First-principles data

crystal, symmetry, system, experiment, theory, remark, result
Pt3SSe2Te3, Cm, "neutral Se vacancy (site 2 of 2), 27-atom cell", -, v2-sregTM, -, average DOS within approximately ±0.4 eV of the Fermi level 0.339 states/eV per atom
intermetallic Sc4ZrRh5, "P4/mmm, no. 123", -, -, vdW-DF3-opt1, -, average DOS within approximately ±0.4 eV of the Fermi level 0.586 states/eV per atom
intermetallic Y2VIrRh2, "C2/m, no. 12", -, -, PBEsol, -, average DOS within approximately ±0.4 eV of the Fermi level 0.617 states/eV per atom; ΔE_mix vs. R-3m Y2VIr3 and R-3m Y2VRh3 -4.512 meV/atom
corundum-type vanadium sesquioxide, "R-3c, no. 167", -, ordered moment = 1.2 μB (for V), rVV10, -, average DOS within approximately ±0.4 eV of the Fermi level 0.739 states/eV per atom; spin polarisation of the electronic states near the Fermi level 49.30 %; maximum spin magnetic moment on a single atom 1.139 μ_B
intermetallic Ru2CoNi3Al6, "P3m1, no. 156", -, -, r²SCAN, -, average DOS within approximately ±0.4 eV of the Fermi level 0.461 states/eV per atom
Li2NiIn, F-43m, "Ag substituting for Li (next to 4 Li and 4 Ni), 1 in 16", -, r²SCAN, -, average DOS within approximately ±0.4 eV of the Fermi level 0.439 states/eV per atom
niobium monosulfide (NbS), "P-3m1, no. 164", "substitutional B on the S site (B_S), sublattice concentration 1/18", -, r²SCAN+rVV10, -, average DOS within approximately ±0.4 eV of the Fermi level 0.578 states/eV per atom
intermetallic Zr3CoRuSn3, "P-62c, no. 190", -, -, TM, -, average DOS within approximately ±0.4 eV of the Fermi level 0.583 states/eV per atom
intermetallic Rh2NiAl4, "R-3m, no. 166", "neutral missing Ni atom (v_Ni), 28-atom host supercell", -, r²SCAN, -, average DOS within approximately ±0.4 eV of the Fermi level 0.302 states/eV per atom
ZnSn2, Fm-3m, "neutral Sn vacancy, 24-atom cell", -, PBEsol, doubtful, average DOS within approximately ±0.4 eV of the Fermi level 0.426 states/eV per atom
titanium indium tin carbide (Ti4InSnC2), "P-6m2, no. 187", "neutral Ti-on-In antisite defect (Ti_In), 32-atom host supercell", -, HSE06, -, average DOS within approximately ±0.4 eV of the Fermi level 0.371 states/eV per atom
V2CS2, P-3m1, -, -, HISS, -, average DOS within approximately ±0.4 eV of the Fermi level 0.261 states/eV per atom
Fe6CoSi, P4/mmm, "neutral Co vacancy, 32-atom cell", -, r²SCAN, -, average DOS within approximately ±0.4 eV of the Fermi level 0.536 states/eV per atom; spin polarisation of the electronic states near the Fermi level -35.49 %; net μ_spin per cell 66.26 μ_B; maximum spin magnetic moment on a single atom 2.766 μ_B
PuAl3, Pm-3m, "neutral Pu-on-Al antisite, 32-atom cell", -, r²SCAN, not the ground state, average DOS within approximately ±0.4 eV of the Fermi level 0.902 states/eV per atom; spin polarisation of the electronic states near the Fermi level 52.78 %; net μ_spin per cell 48.41 μ_B; maximum spin magnetic moment on a single atom 5.472 μ_B
Co2Ni5RuGe2Si6, P1, -, -, r²SCAN, -, average DOS within approximately ±0.4 eV of the Fermi level 0.347 states/eV per atom; ΔE_mix vs. R3 CoNi3GeSi3 and R3 CoRu3GeSi3 -17.48 meV/atom
SrRh6As4, P-6m2, "neutral C interstitial, 33-atom cell", -, TM, -, average DOS within approximately ±0.4 eV of the Fermi level 0.488 states/eV per atom
InBi, P4/nmm, "Au substituting for In, 1 in 16", -, HSE06, -, average DOS within approximately ±0.4 eV of the Fermi level 0.317 states/eV per atom
Si5CGe4, "Cm, no. 8", "substitutional Mn on the Si site (Mn_Si) (site 4 of 5), sublattice concentration 1/20", -, PBEsol, -, average DOS within approximately ±0.4 eV of the Fermi level 0.158 states/eV per atom; spin polarisation of the electronic states near the Fermi level -11.18 %; net μ_spin per cell 2.951 μ_B; maximum spin magnetic moment on a single atom 2.504 μ_B
Ir3Co4, R3m, "Ru substituting for Co (site 3 of 4), 25% Ru", -, optB88-vdW, -, average DOS within approximately ±0.4 eV of the Fermi level 1.246 states/eV per atom; spin polarisation of the electronic states near the Fermi level -18.41 %; net μ_spin per cell 4.419 μ_B; maximum spin magnetic moment on a single atom 1.519 μ_B
intermetallic Zr2Cu3Al, "Fmmm, no. 69", -, -, AM05, -, average DOS within approximately ±0.4 eV of the Fermi level 0.603 states/eV per atom
ordered Ta0.25Nb0.75S2, "R-3m, no. 166", -, -, mBEEF, -, average DOS within approximately ±0.4 eV of the Fermi level 0.501 states/eV per atom
intermetallic WCr4Ga, "F-43m, no. 216", "substitutional Mo on the Cr site (Mo_Cr), sublattice concentration 1/16", -, PBEsol, -, average DOS within approximately ±0.4 eV of the Fermi level 0.728 states/eV per atom
gold nickel selenide (AuNi5Se8), "F-43m, no. 216", "neutral missing Se atom (v_Se) (next to 4 Ni), 28-atom host supercell", -, TM, -, average DOS within approximately ±0.4 eV of the Fermi level 0.595 states/eV per atom
strontium cobalt ruthenium germanide (SrCoRuGe2), "I-4m2, no. 119", "neutral interstitial Ru (Ru_i), 25-atom host supercell", -, HISS, -, average DOS within approximately ±0.4 eV of the Fermi level 0.358 states/eV per atom